1. monoclinic C3H12Li2N6O7S (C2/c): r2SCAN+rVV10 shifted to the HSE06 gap onset of direct absorption at 1 per μm 7.31 eV, theoretical onset above band gap 0.21 eV, onset of direct absorption at 10 per μm 7.50 eV, direct absorption at 589 nm 0.00 per μm, efficiency of an ideal solar cell 0.5 μm thick by direct absorption 0.0 %
2. triclinic BrMoO4Pr (P-1): r2SCAN shifted to the HSE06 gap (remark: 4f levels left out) onset of direct absorption at 1 per μm 4.03 eV, theoretical onset above band gap 0.88 eV, onset of direct absorption at 10 per μm 4.63 eV, direct absorption at 589 nm 0.00 per μm, efficiency of an ideal solar cell 0.5 μm thick by direct absorption 0.4 %